Simulation summary

## Hf3Ta2Si3N in P6_3/mcm, (21-30) facet
r2SCAN results
surface formation energy: 2.4 J m⁻²

## Li2Hf6Os5Cu2Sb6 in C2, (11-1) facet
r2SCAN results
remark: may be polar
surface formation energy: 1.6 J m⁻²

## Ca2Pd6B in Fm-3m, (100) surface
PBEsol results
surface formation energy: 1.6 J m⁻²

## ordered In0.5Ga0.5As in Pmn2_1, (010) facet
r²SCAN+rVV10 results
surface formation energy: 0.8 J m⁻²

## LiCaB9 in P4/mmm, (001) facet
r2SCAN results
surface formation energy: 2.1 J m⁻²

## Ag4TiGe3Te8 in R-3m, (02-21) facet
r2SCAN results
surface formation energy: 0.3 J m⁻²

## Li2NbO3 in Immm, (105) facet
r²SCAN+rVV10 results
surface formation energy: 1.1 J m⁻²

## Mg2CdBeS4 in Pmn2_1, (120) facet
r²SCAN+rVV10 results
surface formation energy: 0.7 J m⁻²

## Na2Li2Sr2CaSi2N6 in Cm, (112) facet
r2SCAN results
remark: may be polar
surface formation energy: 0.8 J m⁻²

## Cs15NaPd8I16Cl32 in Imm2, (112) facet
r2SCAN results
surface formation energy: 0.1 J m⁻²

## LiGdHg16Be2Se20 in P-4, (101) facet
r²SCAN+rVV10 results
surface formation energy: 0.4 J m⁻²

## ScNb5C6 in C2/m, (10-1) facet
r2SCAN results
surface formation energy: 1.6 J m⁻²

## RhAuAl2 in Cmme, (110) surface
r2SCAN results
surface formation energy: 1.4 J m⁻²

## sodium lanthanum titanate (NaLaTi2O6) in Cmmm, (101) facet
r2SCAN results
surface formation energy: 1.2 J m⁻²

## copper metasilicate (CuSiO3) in Pmma, (001) facet
r²SCAN+U+rVV10 results
surface formation energy: 0.3 J m⁻²

## Hg4Ti2Te3S in P-3m1, (0001) facet
r2SCAN results
surface formation energy: 0.0 J m⁻²

## Zn9In(CN2)10 in P1, (1-10) facet
r2SCAN results
surface formation energy: 0.4 J m⁻²

## CaH2 in P-3m1, (0001) surface
r²SCAN+rVV10 results
surface formation energy: 0.1 J m⁻²

## Pt3CuAg2 in P-3m1, (0001) facet
r²SCAN+rVV10 results
surface formation energy: 1.6 J m⁻²

## Mg2SnSiP4 in P1, (101) facet
r²SCAN+rVV10 results
remark: may be polar
surface formation energy: 1.0 J m⁻²

## MoRu7 in P-6m2, (10-10) facet
r2SCAN results
surface formation energy: 3.0 J m⁻²

## Ba2O in P-3m1, (01-13) facet
r²SCAN+rVV10 results
surface formation energy: 0.5 J m⁻²

## Cs2PdTe2 in Immm, (100) facet
r²SCAN+rVV10 results
surface formation energy: 0.4 J m⁻²

## Sm5NiBi2 in I4/mcm, (101) facet
r2SCAN results
surface formation energy: 0.8 J m⁻²